rev-vdW-DF2 run on α-cristobalite SiO2(101) with 4.9 single silanols per nm², band of the torsion of CH3 bonded to N (3 modes per cell) at the reacting site after the step O-H* + HfCp(NMe2)3 → O-Hf(C5H5)(NMe2)2* + HNMe2, 1.6 nm² cell (remark: such values missed their lab check in r2SCAN+rVV10; the product may have lower forms; less sure, as it couples to atoms that were held) finished: harmonic wavenumber (intensity-weighted mean) = 313 cm-1
HSE run on substrate-free 1L 1T-PtSe₂ containing an intralayer C interstitial finished: most stable charge with Fermi level in mid gap = 0.00 e, highest stable charge = 1 e, lowest stable charge = -1 e
PBEsol (partly with r2SCAN force constants) + T-matrix and Boltzmann transport run on zinc indium gallium oxide ZnInGaO₄ (R3m), Sb-on-Zn substitution, ordered host, defect charge +3, defect density 1E20/cm³, carrier scattering of phonons omitted, direction-averaged (remark: the same calculation in r2SCAN missed its lab check on dopants that give free carriers; the defect's scattering is probably a little low; the real, disordered material conducts heat much less well) finished: lattice thermal conductivity at 300 K (with only the defect's force-constant change) = 18.0 W/(m K)
r2SCAN+rVV10 run on phosphosilicate glass (P/Si molar ratio 0.125, simulated as Si₃₂P₄O₇₄), reaction P=O + H2O → P(OH)-OH of one molecule with one P=O bond, at one 1.45 Å bond picked for a low transition state and for a low product, with the attacked P bonded to 4 O, and the double bond's O to 1 P, with the molecule beside it, before it reacts (remark: the glass is a bond-switching model) finished: distance from the attacked P to the double bond's O = 1.45 Å, distance from the attacked P to the molecule's O = 2.74 Å, distance from the molecule's O to the transferred H = 0.97 Å, distance from the double bond's O to the transferred H = 2.19 Å
GGA-PBEsol run on Al substituting for Cu at the asymmetric 37° grain boundary (-4 -3 5)/(-1 0 1) in θ-CuAl2, antisite coverage 6.94 atoms/nm², most stable arrangement identified (remark: not checked against measurements; a lower structure may exist) finished: segregation energy from a substitutional site in bulk CuAl2 (negative if bound) (mean per antisite atom) = -0.31 eV
RPBE on rescaled r2SCAN geometries run on rhodium silicide RhSi (Pnma), freestanding [010]-oriented nanowire, 0.75 nm in diameter,, 10-atom Rh₅Si₅ repeat unit, axial transport at 300 K (remark: not checked against measurements; functionals differ widely on its moments; its moments gain little, and may vanish with more k-points) finished: ballistic conductance (Fermi level shifted by -0.2 eV) = 2.88 G₀, ballistic conductance (Fermi level shifted by -0.1 eV) = 2.73 G₀, ballistic conductance (Fermi level shifted by +0.1 eV) = 3.72 G₀, ballistic conductance (Fermi level shifted by +0.2 eV) = 3.79 G₀
RPBE run on intermetallic MgAl₂ (I4₁/amd) (remark: not checked against measurements) finished: Fermi surface area summed over both spins = 40.1 Å⁻², mean Fermi velocity = 11.8 ×10⁵ m/s, density of states at the Fermi level = 0.423 states/(eV atom)
PW6B95-D3(BJ)//ωB97X-D3(BJ) run on the reactant complex of the gas-phase reaction MoOCl4 + SiH3OH → MoO(OSiH3)Cl3 + HCl, singlet; second reactant: a molecular model of a lone silanol, in its smallest model; surface modeled: silica (remark: not checked against measurements) finished: enthalpy at 298 K relative to the separated reactants = -55.4 kJ/mol
GGA-PBEsol run on Ru (P63/mmc), Ni on Ru's site at the basal ⟨a⟩ edge dislocation, Burgers vector 1/3⟨11-20⟩, line along ⟨1-100⟩, glide plane (0001), one defect per 9.3 Å of line finished: distance from Ni to its nearest atom (at the core) = 2.45 Å, Löwdin charge of Ni (at the core) = 0.42 e, distance of its best site from the core's centre = 1.5 Å, excess Voronoi volume of its best site in the clean core = -2.6 %
ωB97M-V/SMD//B3LYP-D4 run on splitting of the silicon model compound SiHF₂-SiH₃ at the Si-Si bond by the F⁻ anion in water, 3 additional explicit water molecules, 1 M etchant, associative mechanism (remark: this method missed its lab check; the change with temperature is unreliable) finished: Gibbs energy barrier at 80 °C (largest rise from the reactants or any minimum reached first) = 66.8 kJ/mol, log10 of the Eyring rate per bond in s⁻¹ (80 °C, 1 mol/L of etchant) = 3.0
TASK on r2SCAN+rVV10 geometries run on (0001)-oriented wurtzite Al₀.₆₇Sc₀.₃₃N between shorted (111)-oriented platinum electrodes, 8 cation planes thick, ordered alloy with zigzag chains of the rarer cation, fcc Pt strained to fit the film, abrupt single-domain model, with 2/3 N added for each outermost cation at its top interface, polarized away from the top interface (remark: the same calculation in HSE06 missed its lab check; an electrode reconstructed) finished: electron barrier (interface that the polarization points away from) = 2.84 eV, electron barrier (interface that the polarization points toward) = 2.64 eV, hole barrier (interface that the polarization points away from) = 1.07 eV, hole barrier (interface that the polarization points toward) = 1.27 eV
HSE06 (partly with r2SCAN force constants) + T-matrix and Boltzmann transport run on diamond cubic Si, Ga at a substitutional site, defects of charge -1, ignoring scattering from mobile carriers (remark: the same calculation in r2SCAN missed its lab check on dopants that give free carriers) finished: lattice thermal conductivity at 300 K (1e17 defects/cm³) = 174 W/(m K), lattice thermal conductivity at 300 K (1e18 defects/cm³) = 170 W/(m K), lattice thermal conductivity at 300 K (1e19 defects/cm³) = 152 W/(m K), lattice thermal conductivity at 300 K (1e20 defects/cm³) = 102 W/(m K), lattice thermal conductivity at 300 K (1e21 defects/cm³) = 44.4 W/(m K)
r²SCAN run on amorphous oxide with a metal composition of In:Ga:Zn = 4:2:3, O atom (bonded to 4 In at 2.10 to 2.32 Å), quenched structure 1, no defects (remark: such values missed their lab check; a learned potential made the glass; the sign means little, as η is near 1) finished: quadrupole coupling C_Q of ¹⁷O = -1.95 MHz, field-gradient asymmetry η = 0.92
ωB97M-V//r2SCAN+rVV10 run on (101̄0) LaCl₃, reaction La(CH3)2* + Cl* + CH4(g) → La(CH3)3* + HCl(g) at a top La atom (originally bonded to 8 Cl), simulation cell with a 1.96 nm² cross-section parallel to the surface (remark: not checked against measurements) finished: reaction energy of the ligand's uptake = 3.45 eV
GGA-PBEsol run on bare Cu(111), band of the C-C stretch of CH bonded to two C (mixed with the bend of CH bonded to two C; the highest in wavenumber of 3 such; 2 modes per cell) at the reacting site after the step aniline → NHPh* + H* (aniline dissociates at a bond to H), 0.9 nm² cell (remark: such values missed their lab check in r2SCAN+rVV10; the product may have lower forms) finished: harmonic wavenumber (intensity-weighted mean) = 1565 cm-1
r2SCAN+rVV10 run on HfI₄ adsorption on diamond(100)-(2 × 1) with both dimer atoms each bearing one H, molecular adsorption, coverage 0.99 nm⁻² finished: deformation energy of the surface = 0.00 eV, deformation energy of the adsorbate = 0.00 eV, interaction energy of the deformed adsorbate and surface = -0.52 eV, nonlocal dispersion term of the adsorption energy = -0.46 eV, zero-point energy change on adsorption = 0.00 eV, highest harmonic wavenumber of the adsorbate = 219 cm-1
r2SCAN+rVV10 run on HfO₂:(Ta,N) in the polar Pca2₁ phase, 6.25% cation-site Ta and 3.12% anion-site N, at zero stress, one Hf₃₀Ta₂O₆₂N₂ SQS realization, spatially uniform switching, roles of polar and spacer layers exchanged finished: mean travel of the anions relative to the cations = 0.571 Å, effective charge of an anion over its travel = -1.98 e
HISS run on ordered Hf₀.₅Zr₀.₅O₂ (Pc), Pt-on-Hf substitution, spin magnetic moments of 1 and 0 μB in charge states -5 and -6, respectively (remark: it has rearranged away from the named sites; one charge is never the lowest (negative U); an unsure charge correction; such barriers missed their lab check, and real ones can be far lower) finished: classical capture barrier from the configuration-coordinate curves (electron capture at charge -5) = 0.03 eV, Marcus capture barrier (electron capture at charge -5) = 0.04 eV
r2SCAN+rVV10 run on La_Hf–V_O pair at the 180° domain wall lying in the (010) plane of the polar o-phase (Pca2₁) of HfO₂, for a complex in the +1 charge state at (0, 0, 0) and (-0.25, -0.25, 0.25) of the nonpolar parent cell, 3-fold oxygen site, one complex per 53 Å² of Pbca-like wall, tetragonal distortion inverted, polar layers in registry (remark: not checked against measurements; uncorrected for its images' field, which can attract the wall) finished: binding energy to the wall (positive if they attract) = 0.006 eV, size of its energy difference between the two domains = 0.000 eV
PBE0-D3(BJ)/SMD//B3LYP-D4 with 12 explicit outer waters run on aqueous equilibrium [GeCl4(H2O)] + Cl⁻ ⇌ [GeCl5(H2O)]⁻ (remark: the same calculation in ωB97M-V/SMD missed its lab check; the method's mean absolute error on like measurements is 2.2 log units; a species often fell apart among outer waters) finished: log10 of the binding constant at 25 °C = -1.1
ωB97M(2)//PBE0-D3(BJ) run on the gas-phase reaction CoCp2 + HF → CoCpF + CpH (remark: not checked against measurements; far from the other functionals; a ground state's spin is unsure) finished: reaction enthalpy at 298 K = 187.3 kJ/mol
r²SCAN run on wurtzite GaN with Sc on 33.3% of the cation sites, (0001) film at +2% biaxial strain, one quasi-random Ga32Sc16N48 cell (remark: not checked against measurements) finished: electromechanical coupling kt² = 17.9 %
RPBE//r2SCAN+rVV10 run on initially bare bixbyite Y2O3(111), after replacing 4.6 O per nm² by 2 Cl each, removal of one surface atom as YCl3(g), 1.94 nm² cell (remark: not checked against measurements; a rebuilt layer, which a real surface needn't reach; an upper bound) finished: removal energy (at the easiest site found, with any ligands taken from the surface) = 1.58 eV
PBEsol on HSE06 geometries run on zinc blende Si₀.₅Ge₀.₅, Ge interstitial, an ordered alloy, charge +1, spin 1/2, about Cs symmetry, nucleus: Si with 4 Ge at 2.40 to 2.41 Å, 4.58 Å from the atom with the most spin, mean of 2 alike (remark: this charge is never the stable one) finished: net spin on the atom (in its Voronoi cell) = 0.024 electrons
rev-vdW-DF2//r2SCAN+rVV10 run on Cu₂O(100) surface bearing 5.6 bridging OH groups per nm², representing the native oxide of copper, reaction O-H* + WF6 → O-WF5* + HF, cell footprint 1.43 nm² (remark: r2SCAN+rVV10 missed its lab check on barriers) finished: activation barrier (from the adsorbed state) = 0.59 eV, transition-state energy (relative to the separated reactants) = 0.13 eV
rev-vdW-DF2//r2SCAN+rVV10 run on H/O/TiN(111) with a full O layer on the next-layer N sites and an H:O ratio of 1:3, H sitting on O, reaction OH* + EtOH → OEt* + H2O (EtOH = ethanol), cell footprint 0.93 nm² (remark: not checked against measurements) finished: reaction energy (from the separated reactants to the adsorbed products) = -0.90 eV, reaction energy (from the separated reactants to the separated products) = -0.30 eV, desorption energy of the gaseous product = 0.60 eV
r2SCAN on r2SCAN+rVV10 geometries run on β-Si₃N₄(0001) (6.0 NH₂/nm², 6.0 NH/nm²), Si atom (in C2H6ClSi; bonded to 2 C and Cl, and to N of the surface) of the adsorbed product of the step N-H* + SiMe3Cl → N-SiMe2Cl* + CH4, areal coverage of 0.67 per square nanometer (remark: the product may have lower forms) finished: Bader charge of Si (ground state) = 2.89 e, Bader charge of Si (with the core hole, counting its charge) = 2.29 e, adsorbate's gain of Bader electrons with the core hole (which overstates the charge transfer) = 0.32
ωB97X-D3(BJ) run on ZnCl₂ + SiH₂ → Zn(SiH₂Cl)Cl (insertion, gas phase) finished: Zn-Cl distance (reacting bond in the first reactant) = 2.08 Å, Zn-Cl Mayer bond order (reacting bond in the first reactant) = 1.10, Hirshfeld charge on the Zn in the first reactant = 0.56 e
RPBE ΔSCF on r2SCAN+rVV10 geometries run on adsorbate-free Mo(110), C atom (in C2H5; bonded to 3 H and C, and to Mo of the surface) of the adsorbed product of the step ZnEt2 → ZnEt* + Et*, areal coverage of 0.89 per square nanometer (remark: not checked against measurements; the product may have lower forms) finished: core-level C 1s binding-energy shift (relative to C bonded to 3 H and C in gaseous ZnEt2, after adding the adsorbate-free surface's work function) = -0.92 eV
r²SCAN run on symmetric [11̄00] tilt GB on the (112̄7) plane in hcp Ti (remark: r2SCAN puts another bulk phase lower; a lower structure may exist; may depend on the cell's size; the boundary is a wide layer) finished: radius of the largest interstitial hole, to the nearest nucleus = 2.11 Å
LAK ΔSCF on r2SCAN geometries run on amorphous In2O3, In atom (neighbours O at 2.10, 2.15, 2.20, 2.21, 2.22 and 2.23 Å; nearest metal In at 3.20 Å; 2.76 Å from the defect) at interstitial H (charge +1; as a hydroxyl; nearest metals In at 2.5 Å, In at 2.5 Å, In at 2.6 Å, In at 2.7 Å and In at 2.8 Å) (remark: not checked against measurements; a learned potential made the glass; without the cell's charged background, about 0.2 eV higher per unit of positive charge) finished: core-level In 3d binding-energy shift (relative to its element's mean in the defect-free film) = -0.15 eV
r2SCAN+rVV10 on rescaled r2SCAN geometries run on Pt (Fm3̄m), bound vacancy–nitrogen pair, N adjacent to 4 Pt (remark: not checked against measurements; run without spin, though r2SCAN would give the crystal moments; a site further from the vacancy may bind it more) finished: binding energy of interstitial N to the vacancy (positive if they attract, without zero-point energy) = 0.11 eV, binding energy of interstitial N to the vacancy (positive if they attract, with zero-point energy from r2SCAN) = 0.12 eV